Simulation summary

Calculations on the reaction Ir(CF3C(O)CC(CF3)O)* → Ir* + CF3C(O)CC(CF3)O* on Ir(100) with RPBE//rev-vdW-DF2 (remark: this method puts whole depositions too far uphill) yield a reaction energy relative to isolated adsorbed species, without coadsorbate interactions of 0.08 eV.
Calculations on diffusion of the O self-interstitial along the (01-12) twin boundary in corundum Al2O3 (in the 0 charge state) with DFT-HSE06 (remark: the same calculation in r2SCAN missed its lab check) yield a point-defect segregation energy from bulk Al2O3 (negative if exothermic) of -0.81 eV.
Calculations on the band of the antisymmetric O-H stretch of hydrogen-bonded OH2 bonded to La (one mode per cell) at the reacting site before the step La-O-H* + HfCl4 → La-O-HfCl3* + HCl (earlier: LaCp3 binds at O-H and loses Cp as CpH, then H2O replaces the grafted group's Cp with OH, releasing CpH (twice)) on alpha-cristobalite SiO2 (101) surface carrying 4.9 × 10¹⁴ single silanols/cm² (A_cell = 1.6 nm²) with rev-vdW-DF2 (remark: such values missed their lab check in r2SCAN+rVV10; other bonds also changed, which the equation doesn't show) yield a harmonic frequency of 3545 cm^-1.
Calculations on an O vacancy near the amorphous SiO2/β-Ga2O3(010) interface (site in the amorphous SiO2 film, 3.1 Å off interface 1, CN = 2 (Si)) with DFT-r2SCAN (remark: one site in one model; a nearby site is lower; a lower state of another sort isn't counted; the same calculation in HSE06 missed its lab check) yield a (+2/0) charge transition level above the VBM of β-Ga2O3 of 1.21 eV.